| Compound | Symmetry | System | Method | Remark | Result |
|---|---|---|---|---|---|
| MgBe2N2 | P-3m1 | neutral Mg vacancy, 45-atom cell | DFT (r2SCAN) | - | average nearest-neighbor outward relaxation at the defect site 0.078 Å; largest host-atom relaxation distance 0.082 Å |
| NiHf2GeSi | #12 | - | DFT (PBEsol) | - | cell volume per atom 16 A^3/atom |
| AgPt5Mg6 | #10 | - | vdW-DF3-opt2 | - | DOS within ~0.4 eV of E_F 0.254 states/eV per atom |
| Ga2NiRh4Y | #123 | neutral Rh monovacancy (V_Rh), vs. pure elements, 32 atoms/cell | DFT (r2SCAN) | - | defect formation energy 1.3 eV |
| AuPd2RhMg4 | #166 | (11-20) slab, film 11.1 angstroms in thickness | rev-vdW-DF2 | - | WF 4.4 eV |
| ordered Cd0.5Zn0.5S | #26 | (010) slab, film 6.9 angstroms in thickness | BEEF-vdW | - | ionisation energy 6.2 eV |
| ordered Ba0.5Sr1.5SH2 | #8 | - | PET-MAD-S 1.6 (machine-learned potential) | - | shear sound speed (polycrystalline) 3.047 km/s; Θ_D (elastic) 356.6 K |
| RhNaK2H6 | #164 | neutral H monovacancy (V_H), 30-atom supercell | GW (G₀W₀@r²SCAN) | doubtful | theoretical largest eigenvalue gap in the neighborhood of the Fermi level 2.603 eV |
| In6Pt4Ba | #187 | - | DFT (r2SCAN) | - | DOS within ~0.4 eV of E_F 0.343 states/eV per atom |
| ordered Ba0.5Sr0.5Te | #160 | Sb at the Te position (Sb_Te) (site 2 of 2), substituted fraction x = 1/14 | DFT (r2SCAN) | - | substitutional energy 2.7 eV |
| Bi2Ge3O9 | #176 | Sr at the Bi position (Sr_Bi), substituted fraction x = 1/4 | hybrid DFT (HSE06) | - | theoretical largest eigenvalue gap in the neighborhood of the Fermi level 3.501 eV; theoretical energy of the lowest unoccupied state relative to the highest occupied state 0.983 eV; net μ_spin per cell 1 μ_B; maximum local spin moment 0.181 μ_B |
| Ca2CdAsBi | Cmc21 | - | MACE-MPA-0 (machine-learned potential) | - | K_0 37 GPa |
| SiGe | R3 | As substituting for Ge (next to 2 Ge and 2 Si), 1 in 16 | DFT (r2SCAN) | - | substitutional energy 0.2 eV |
| Ni3Ba | #194 | Y at the Ba position (Y_Ba), substituted fraction x = 1/8 | DFT (r2SCAN) | - | DOS within ~0.4 eV of E_F 0.997 states/eV per atom |
| PtNb2Ti | #131 | W at the Ti position (W_Ti), substituted fraction x = 1/8 | GAM | - | DOS within ~0.4 eV of E_F 0.992 states/eV per atom |
| SnGe3S4Se2Te2 | Cm | - | rev-vdW-DF2 | - | theoretical band gap E_g 0.0 eV |
| AlAgZr | #194 | (11-20) slab, film 6.8 angstroms in thickness | r²SCAN+rVV10 | - | DOS within ~0.2 eV of E_F 1.009 states/eV per atom |
| c-Zr3N4 | I-43d | Ru substituting for Zr, 1 in 12 | SG4 | - | theoretical energy of the lowest unoccupied state relative to the highest occupied state 0.000 eV |
| TiP2O6F2 | P-3 | sheet, 2 layers | vdW-DF3-opt2 | - | cleavage energy E_cl 0.2 J m-2 |
| Al2MgBa2As4 | #12 | neutral Al monovacancy (V_Al), 36-atom supercell | hybrid DFT (HSE06) | - | theoretical largest eigenvalue gap in the neighborhood of the Fermi level 1.150 eV; theoretical energy of the lowest unoccupied state relative to the highest occupied state 0.000 eV |
| CaSn2Te3 | - | (001) film, about 13 Å thick ({110} on the underlying cubic axes) | DFT (PBEsol) | - | lattice parameter a 4.467 Å; unit cell dimension b 6.285 Å; average nearest-neighbor distance 3.026 Å; separation of the outermost nuclei along the surface normal 11.39 Å |
| MoCo2Ni | I-4m2 | - | DFT (PBEsol) | - | DOS within ~0.2 eV of E_F 1.162 states/eV per atom; average v_F 2.021 10⁵ m/s; spin polarization ratio near the Fermi energy -40.43 %; Voigt–Reuss–Hill shear modulus 127.3 GPa; VRH Young's modulus 330.0 GPa; second-order elastic constant C11 379.0 GPa |
| Ga6P5Sb | #8 | - | DFT (r2SCAN) | doubtful | electron effective mass 0.27 m_e |
| HfTeHI | #160 | 2D form, layer number N = 1 | HISS+SOC | - | theoretical band gap E_g 2.4 eV |
| L12 GaFe3 | - | W at the Ga position (W_Ga), substituted fraction x = 1/8 | DFT (PBEsol) | - | substitutional energy 1.2 eV |
| Ag2Pt7 | #162 | (0001) slab, film 20.7 angstroms in thickness | SCAN+rVV10 | doubtful: it includes the strain energy of another functional's geometry | surface energy per unit area 1.7 J m-2 |
| CaKCl3 | #63 | neutral Cl monovacancy (V_Cl) (site 1 of 2), 30-atom supercell | r²SCAN+D4 | - | theoretical largest eigenvalue gap in the neighborhood of the Fermi level 4.272 eV; theoretical energy of the lowest unoccupied state relative to the highest occupied state 1.023 eV |
| SrNiSn2Ge | I4mm | - | PBEsol+DMFT | - | largest lasting magnetic moment of any d shell in the paramagnetic regime 0.030 μ_B; max. d-shell μ_inst 0.943 μ_B |
| AlSrO3 | #221 | - | PBEsol+D3(BJ) | - | Hill-averaged Poisson ratio 0.294; isotropic aggregate V_P 7.450 km/s; shear sound speed (polycrystalline) 4.026 km/s; Θ_D (elastic) 607.5 K |
| NiCu5Al6 | Cmmm | (010) surface, 6.2 Å film | HSE12s | doubtful: it includes the strain energy of another functional's geometry | surface energy per unit area 0.9 J m-2 |
| Ag2BaBSe4 | #121 | Al at the B position (Al_B), substituted fraction x = 1/4 | DFT (PBEsol) | - | DOS within ~0.4 eV of E_F 0.330 states/eV per atom |
| Zn2WTi3 | #123 | Au at the Zn position (Au_Zn), substituted fraction x = 1/8 | DFT (r2SCAN) | - | substitutional energy -0.4 eV |